{"compound": "Co13Ni3", "space_group": "Amm2", "system": "neutral Ni vacancy defect (next to 10 Co and 2 Ni), calculated in a cell of 32 atoms", "method": "PBEsol", "density of states within about 0.4 eV of the Fermi energy [states/eV per atom]": 1.010, "spin polarization near E_F [%]": -56.93, "cell spin magnetic moment [μ_B]": 45.46, "maximum atom-resolved spin moment [μ_B]": 1.705}
{"compound": "TaSn3S8", "space_group": "P-3m1", "method": "HSE06+D3(BJ)", "density of states within about 0.4 eV of the Fermi energy [states/eV per atom]": 0.142}
{"compound": "Nb4MoCN4", "space_group": "P3m1", "method": "r2SCAN+D3(BJ)-ATM+SOC", "density of states within about 0.4 eV of the Fermi energy [states/eV per atom]": 0.167}
{"compound": "Al4Ti3C6", "space_group": "R-3m", "system": "neutral Al on the Ti site (site 1 of 2), calculated in a cell of 52 atoms", "method": "HSEsol", "density of states within about 0.4 eV of the Fermi energy [states/eV per atom]": 0.123}
{"compound": "Y2RuAgC", "space_group": "P4/mmm", "system": "N substituting for C, 1 in 6", "method": "SOGGA11", "density of states within about 0.4 eV of the Fermi energy [states/eV per atom]": 0.429}
{"compound": "TaRh", "space_group": "Pmma", "system": "W substituting for Ta (site 1 of 2), 1 in 12", "method": "PBEsol", "density of states within about 0.4 eV of the Fermi energy [states/eV per atom]": 0.782}
{"compound": "Ag2Zn5Al", "space_group": "I4/mmm", "system": "Li substituting for Zn (next to 4 Ag, 2 Al and 6 Zn), 1 in 20", "method": "r2SCAN+SOC", "density of states within about 0.4 eV of the Fermi energy [states/eV per atom]": 0.263}
{"compound": "L12 PdCu3", "space_group": "Pm-3m", "method": "HSE12s", "density of states within about 0.4 eV of the Fermi energy [states/eV per atom]": 0.230}
{"compound": "Hf3V8Mo", "space_group": "Cm", "method": "PBEsol", "remark": "doubtful: it relaxed to a cell whose proportions differ from the given one's by over 8%", "density of states within about 0.4 eV of the Fermi energy [states/eV per atom]": 1.546}
{"compound": "Nb2GaC MAX phase", "method": "PBEsol", "density of states within about 0.4 eV of the Fermi energy [states/eV per atom]": 0.393}
{"compound": "Rh3Bi2S2", "space_group": "R-3m", "system": "neutral Rh vacancy, 28-atom cell", "method": "WC", "density of states within about 0.4 eV of the Fermi energy [states/eV per atom]": 0.501}
{"compound": "Ru5Si3", "space_group": "Pbam", "system": "Sb dopant on a Si site (8-fold site), 1-in-12 replacement", "method": "MVS", "density of states within about 0.4 eV of the Fermi energy [states/eV per atom]": 0.760}
{"compound": "V4InAlC2", "space_group": "P-6m2", "system": "Ga substituting for In, 1 in 4", "method": "r2SCAN+SOC", "density of states within about 0.4 eV of the Fermi energy [states/eV per atom]": 0.591}
{"compound": "OsSi", "space_group": "Pm-3m", "system": "neutral Os vacancy, 32-atom cell", "method": "HSE12s", "density of states within about 0.4 eV of the Fermi energy [states/eV per atom]": 0.155}
{"compound": "Hf2AlSi2", "space_group": "Immm", "system": "neutral Al vacancy defect, calculated in a cell of 30 atoms", "method": "HSE06", "density of states within about 0.4 eV of the Fermi energy [states/eV per atom]": 0.289}
{"compound": "HfNi4Al3", "space_group": "R-3m", "method": "SOGGA", "density of states within about 0.4 eV of the Fermi energy [states/eV per atom]": 0.506}
{"compound": "Ag3Al4", "space_group": "R3m", "system": "Si substituting for Al (site 4 of 4), 1 in 16", "method": "r2SCAN", "remark": "doubtful", "density of states within about 0.4 eV of the Fermi energy [states/eV per atom]": 0.285}
{"compound": "Mn5Si3-type Zr5Si3", "method": "HSE12", "density of states within about 0.4 eV of the Fermi energy [states/eV per atom]": 0.331}
{"compound": "ordered CuGa0.5Al1.5", "space_group": "P-4m2", "method": "HSE06", "density of states within about 0.4 eV of the Fermi energy [states/eV per atom]": 0.245}
{"compound": "TaCo6Al", "space_group": "P-6m2", "system": "neutral Ta-on-Co antisite (site 2 of 2), 24-atom cell", "method": "PBEsol", "density of states within about 0.4 eV of the Fermi energy [states/eV per atom]": 1.203, "cell spin magnetic moment [μ_B]": 0.001, "maximum atom-resolved spin moment [μ_B]": 0.000}
{"compound": "ZrV6Sn4", "space_group": "C2/m", "system": "neutral interstitial N atom, calculated in a cell of 33 atoms", "method": "HSE06", "density of states within about 0.4 eV of the Fermi energy [states/eV per atom]": 0.411}
{"compound": "CrN", "space_group": "I4/m", "system": "Fe dopant on a Cr site, 1-in-12 replacement", "method": "HSE06", "remark": "doubtful: the cells may differ in a second way, such as a distortion that only some of them made, so their differences needn't come from the stated change", "density of states within about 0.4 eV of the Fermi energy [states/eV per atom]": 0.324}
{"compound": "Cu6BiSbSe8", "space_group": "Amm2", "method": "PBEsol", "density of states within about 0.4 eV of the Fermi energy [states/eV per atom]": 0.543, "formation energy referenced to the Pmm2 phases of Cu3SbSe4 and Cu3BiSe4 [meV atom⁻¹]": -0.818}
{"compound": "B20 NiSi", "system": "Ge dopant on a Si site, 1-in-16 replacement", "method": "LDA", "density of states within about 0.4 eV of the Fermi energy [states/eV per atom]": 0.371}
{"compound": "TaMoS4", "space_group": "P-6m2", "system": "neutral Ta-on-Mo antisite, 24-atom cell", "method": "SCAN", "density of states within about 0.4 eV of the Fermi energy [states/eV per atom]": 0.450}
{"compound": "ordered RhGe0.75Si0.25", "space_group": "Pm", "system": "Al dopant on a Ge site (site 3 of 3), 1-in-12 replacement", "method": "HSE06", "density of states within about 0.4 eV of the Fermi energy [states/eV per atom]": 0.271}
{"compound": "La2Ir3RhGe4", "space_group": "P-4m2", "system": "neutral Rh on the Ge site (site 1 of 3), calculated in a cell of 30 atoms", "method": "r2SCAN", "density of states within about 0.4 eV of the Fermi energy [states/eV per atom]": 0.532}
{"compound": "Y4Bi3PS4", "space_group": "I-42m", "method": "r2SCAN", "remark": "doubtful", "density of states within about 0.4 eV of the Fermi energy [states/eV per atom]": 0.058, "formation energy referenced to the P4/nmm phases of YBiS and YPS [meV atom⁻¹]": 9.489}
{"compound": "Zr3Ti2Sb3", "space_group": "P63/mcm", "system": "W dopant on a Ti site, 1-in-8 replacement", "method": "r2SCAN+rVV10", "density of states within about 0.4 eV of the Fermi energy [states/eV per atom]": 0.821}
{"compound": "CsCl-type PdCu", "system": "Hf dopant on a Cu site, dopant: Hf, 12.5%", "method": "vdW-DF3-opt1", "density of states within about 0.4 eV of the Fermi energy [states/eV per atom]": 0.302}
{"compound": "Zr2VTe6", "system": "two-dimensional structure", "method": "PBEsol", "density of states within about 0.4 eV of the Fermi energy [states/eV per atom]": 0.567, "spin polarization near E_F [%]": 34.88, "maximum atom-resolved spin moment [μ_B]": 1.310}
{"compound": "LaScTiIr2", "space_group": "I-4m2", "system": "Hf substituting for Sc, 1 in 5", "method": "AM05", "remark": "doubtful: the average over energy may be far from the value at the Fermi level itself, and can even change the other way", "density of states within about 0.4 eV of the Fermi energy [states/eV per atom]": 0.915}